{"formula": "InGaZnO4 (amorphous, quench rate = 270 K/ps)", "case": "O atom (bonded to 1 In and 2 Ga; 2.64 Å from the defect) at an O vacancy holding one H (charge -1; as H on metal; the missing O was bonded to 2 In and 2 Ga; nearest metals Ga at 2.1 Å, In at 2.4 Å, Ga at 2.4 Å, In at 2.8 Å and In at 3.2 Å)", "xc": "DFT-r2SCAN", "remark": "such values missed their lab check; a learned potential made the glass; it may ionize in a larger cell; metals trap two of the electrons, and in HSE06 such forms are almost never as stable as charge +1; includes a lasting rearrangement of the glass", "nuclear quadrupole coupling constant C_Q of ¹⁷O [MHz]": 5.05, "quadrupolar asymmetry": 0.18}